Computed values

1. rhombohedral CdO$_3$P (R3, rhombohedral), -1.2% uniaxial strain along [0001]: DFT (LDA) (remark: doubtful) mean electron mass 1.58 m_e
2. GeSi7 (R3m), -1.5% uniaxial strain along [0001]: GFN1-xTB (tight binding) (remark: doubtful: the gap is so narrow that the bands may be inverted) mean electron mass 0.31 m_e
3. orthorhombic AsCaISr (Pmm2, orthorhombic), +1% biaxial strain in the (001) plane, other dimensions held: DFT-PBEsol mean electron mass 0.26 m_e
4. rhombohedral I$_6$ZnZr (R3, rhombohedral): GLLB-SC mean electron mass 0.69 m_e